DFT results

When the ligand transfer Cl* + Sn(acac)2 → acac* + SnCl(acac), which hands acac to a top Hf atom (originally bonded to 4 O and 3 Cl) on chlorinated m-HfO2(-111) with 9.2 Cl/nm² (A = 1.31 nm² per surface cell) is calculated with HSE06-D3(BJ)//r2SCAN+rVV10 (remark: r2SCAN+rVV10 missed its lab check on barriers; a lower path may exist; includes the strain of a crowded layer; the saddle may be that of another motion), the activation barrier (from the adsorbed state) is 1.06 eV, the transition-state energy (relative to the separated reactants) is 0.12 eV and the overall barrier (largest rise from any state to a later one, desorption included) is 1.08 eV.

We ran HSE06-D3(BJ)//r2SCAN+rVV10 with a ωB97M-V cluster correction on the reaction Br* + H* → HBr(g) (recombinative desorption) at two neighbouring rebonded atoms at a step's foot (Si-Br and Ge-H) on otherwise Cl-covered Si(001)-2×1 with rebonded SB steps (4.73 nm² cell) (remark: r2SCAN+rVV10 missed its lab check on barriers; the saddle may be that of another motion) and found that its activation barrier is 2.41 eV and its reverse barrier (from the adsorbed products) is 0.07 eV.

When the reaction O-H* + MoO2Cl2 → O-MoO2Cl* + HCl (first ligand exchange) on amorphous InGaZnO4 surface with an OH density of 6.9 nm⁻² (lateral cell area of 1.16 nm²) is calculated with RPBE//r2SCAN+rVV10 (remark: r2SCAN+rVV10 missed its lab check on barriers; one patch of a glass that a learned potential made), the activation barrier (from the adsorbed state) is 0.71 eV, the transition-state energy (relative to the separated reactants) is 0.59 eV, the reverse barrier (from the adsorbed products) is 0.37 eV and the overall barrier (largest rise from any state to a later one, desorption included) is 0.71 eV.

When the reaction HfCl4 → HfCl3* + Cl* (opening one of the surface's Si-O bonds) on amorphous SiO2 with 4.1 F per nm² (1.45 nm² cell) is calculated with optB88-vdW//r2SCAN+rVV10 (remark: r2SCAN+rVV10 missed its lab check on barriers; one patch of a glass that a learned potential made; the slab has a lower form), the activation barrier (from the adsorbed state) is 1.18 eV and the transition-state energy (relative to the separated reactants) is 0.47 eV.